Computed values

Calculations on ordered AlAs0.25Sb0.75 [#8] ((010)-plane biaxial strain: +0.75%) with PBE0 yield a theoretical direct gap Eg,dir of 2.052 eV.